optB86b-vdW run on bilayer of GaSe-type Ga2SeTe (Te-Ga-Ga-Se from the bottom) on GaSe-type Ga2SeTe (Se-Ga-Ga-Te from the bottom) midway between AbbA BaaB and AbbA CbbC stacking, stacking notation starts at the bottom, capitals mark anions (remark: not checked against measurements; sensitive to the choice of valence shells) finished: stacking energy relative to AbbA BaaB = 21.29 meV per unit cell, interlayer distance between facing atomic planes = 3.600 angstrom
r2SCAN+rVV10 run on bilayer of GaSe-type In2SSe (Se-In-In-S from the bottom) on GaSe-type In2SSe (S-In-In-Se from the bottom) with its upper layer shifted 5/6 of the cell's long diagonal from AbbA AccA stacking, sites lettered from the bottom, anions in capitals, AbbA BaaB is at 1/3 (remark: not checked against measurements) finished: stacking energy relative to AbbA BaaB = 50.86 meV per unit cell, interlayer distance between facing atomic planes = 3.565 angstrom